Computed values

RuCo6 (C2/m), (100) surface, 3.9 Å film by DFT-PBEsol → magnetic moment per atom 1.57 μB per atom